* hexagonal Fe3Ti2Si in P6_3/mmc, No. 194: r2SCAN meta-GGA bulk modulus B 162 GPa
* monoclinic Cu2Ni3 in C2/m, No. 12: r2SCAN meta-GGA bulk modulus B 194 GPa
* rhombohedral Ir3Os12La4As49 in R3, No. 146: r2SCAN meta-GGA bulk modulus B 139 GPa
* LuV2O6 in P-1: r2SCAN+U bulk modulus B 110 GPa
* tetragonal SnAl2ZnP4 in I-42m, No. 121: r2SCAN meta-GGA bulk modulus B 82 GPa
* tetragonal HfPb2O4 in I4/mmm, No. 139: r2SCAN meta-GGA bulk modulus B 45 GPa
* Ti2Nb2C3 in C2/m: r2SCAN meta-GGA bulk modulus B 220 GPa
* stibiocolumbite (NbSbO4): r2SCAN meta-GGA bulk modulus B 73 GPa